{"compound": "ScIrGa", "space_group": "Pnma, no. 62", "system": "(100)-oriented surface, 9.5 Å thick film", "method": "DFT (r2SCAN)", "workfunction [eV]": 3.18}
{"compound": "Ta2Co2AlSb", "space_group": "I-42d, no. 122", "system": "(110)-oriented surface, 4.1 Å thick film", "method": "DFT-PBEsol", "workfunction [eV]": 4.37}